First-principles data

HSE06 ΔSCF on r2SCAN geometries gives a complex of a C self-interstitial and Si-site Sc in 4H-SiC (4H polytype, charge -1, on the Si site with 4 C at 1.88 to 1.89 Å and the C site with 4 Si at 1.89 Å, atom: C with 3 Si at 1.80 to 1.81 Å and 1 Sc at 2.14 Å, 2.1 Å from the defect) (remark: such values missed their lab check) a carbon 1s core-electron binding energy minus its value at the same site in the defect-free lattice of -1.80 eV and a C 1s BE shift referenced to the mean over C sites in the pristine host of -1.82 eV.